We ran r2SCAN on Ba3AlO4F (space group Pnma) and found that its E_form is -3.29 eV atom⁻¹.